First-principles data

| compound | symmetry | case | functional | remark | result |
|---|---|---|---|---|---|
| LaSnSe3 | P21/c | (10-1) surface | r2SCAN+rVV10 | perhaps lowered by a distortion | surface energy 0.4 J/m2 |
| Ti3Zn3N | Fd-3m | (110) surface | r2SCAN+rVV10 | - | surface energy 2.3 J/m2 |
| Sn2CaBa (021) surface | Cmcm, no. 63 | - | DFT-r2SCAN | - | surface energy 0.4 J/m2 |
| SrLi2GeS4 | I-42m, no. 121 | - | the study of doping limits (r2SCAN, against HSE06's band edges) | - | n-type doping limit below the CBM 0.69 eV |
| Sn3La10Sb3 | P-62m, no. 189 | - | r2SCAN+rVV10 | - | elongation of the Wulff polyhedron 1; Wulff shape flatness 1.16; fractional area of the dominant set of symmetry-equivalent faces on the Wulff polyhedron 33 %; weighted surface energy of the Wulff shape 0.97 J/m2; formation energy E_f of 5 nm NPs -0.762 eV/atom; degree of sphericity of the equilibrium crystal habit 0.96 |
| SbSiTe3 | R-3, no. 148 | - | DFT-r2SCAN | - | volume 34 Å3/atom |
| CaCu5-type Fe5Th (10-10) surface | - | - | DFT-r2SCAN | - | r²SCAN adsorption energy of O -2.992 eV |
| Sr2Bi2Te5 | P-3m1 | (0001) surface | r2SCAN+rVV10 | - | semilocal electron affinity χ = E_vac − E_C 4.47 eV; semilocal ionization energy 5.27 eV |
| rock-salt CaS | Fm-3m | - | r2SCAN+rVV10 | - | net magnetic moment μ 0.0 μB/atom |
| CrSiTe3 (0001) surface | R-3, no. 148 | - | RPBE | - | DFT-RPBE adsorption energy E_ads of H 1.01 eV; DFT-RPBE adsorption energy E_ads of Cl 0.54 eV; RPBE adsorption energy difference E_ads(H) − E_ads(Cl) 0.46 eV |
| In7Ga8Al16WO48 | C2 | - | DFT-r2SCAN | - | calculated band-gap energy 0.2 eV |
| TiCu2Te3 | C2/m, no. 12 | face: (1 0 0), rich: Te | r2SCAN+rVV10 | - | minimum surface energy among (100) terminations at the Te-rich end of the chemical potential range 0.42 J/m2 |
| Ru3Sr6O14 | P3, no. 143 | - | r2SCAN+rVV10 | - | modulus of elasticity in shear 20 GPa; Young's modulus 55 GPa |
| MnIn17Al18P36 | Pm | - | DFT-PBEsol | the magnetic order is undecided | net magnetic moment μ 0.1 μB/atom |
| θ-Al2O3 | - | element: Al | GIPAW in r2SCAN-L, on the structure from r2SCAN | - | Al-27 NMR chemical shift averaged over sites 46 ppm; largest aluminum-27 NMR shielding span of any site 16 ppm |
| OsTa2B2 | P4/mnc, no. 128 | - | DFT-r2SCAN | - | bulk modulus K 322 GPa |